DFT-PBEsol gives Ti<sub>2</sub>V<sub>2</sub>Si<sub>4</sub>As<sub>3</sub>P [No. 107] (remark: without LO-TO splitting) an ω<sub>max</sub>(Γ) of 518 cm^-1.
DFT-r2SCAN gives Y<sub>2</sub>Ir<sub>6</sub>B [No. 225] (-1% biaxial strain in the (001) plane) a volume per atom of 15.2 Å^3/atom.
r2SCAN+rVV10 gives Fe<sub>2</sub>CoPd<sub>3</sub> [No. 10] (remark: doubtful: the run may have ended in a false, metastable or unconverged electronic or spin state) a near-Fermi-level density of states (DOS, window half-width ≈ 0.2 eV) of 0.699 states/eV per atom and a DOS spin polarization near E<sub>F</sub> of -66.15 %.
PET-MAD-S 1.6 (machine-learned potential) gives MgPb<sub>3</sub>Se<sub>2</sub>Te<sub>2</sub> [No. 35] a lowest optical-branch frequency at the BZ center (negative for an imaginary mode) of 35.24 cm^-1.
DFT-PBEsol gives Sr<sub>3</sub>TeS<sub>6</sub> [No. 12] an E<sub>f</sub> of -1.08 eV/atom.
DFT-PBEsol predicts that ZrIrSi [No. 11] has a volume per atom of 15.8 Å^3/atom.
r2SCAN+rVV10 gives ZnCoSe<sub>2</sub> [No. 115] a largest atomic spin magnetic moment of 2.267 μB.
Measurements on Sb2Te3 (rhombohedral, R-3m) find a formation enthalpy of -56.5 kJ/mol (298 K). DFT-PBEsol predicts that Sb<sub>2</sub>Te<sub>3</sub> (antimony tritelluride) [No. 167] has an E<sub>f</sub> of 0.00 eV/atom.
PET-OMAD-S (machine-learned potential) predicts that CaAg<sub>6</sub>Si<sub>2</sub> [No. 123] has a volume per atom of 17.7 Å^3/atom.
DFT-PBEsol gives Sn<sub>4</sub>Pb<sub>2</sub>STe<sub>5</sub> [No. 156] (+3% uniaxial strain along [11-20]) (remark: doubtful: the gap is so narrow that the bands may be crossed or inverted) a calculated direct gap E<sub>g</sub>,dir of 0.134 eV.
DFT-HSE06 predicts that MgIn2SiN4 [I-42m] (+0.8% biaxial strain in the (001) plane) has an out-of-plane strain ε<sub>⊥</sub> for the (001) orientation of -1.079 %.
DFT (LDA) predicts that HfTiIr<sub>2</sub>Co<sub>2</sub>Ga<sub>2</sub> [No. 115] (remark: doubtful: it relaxed to a cell whose proportions differ from the given one's by over 8%) has a volume per atom of 13.4 Å^3/atom.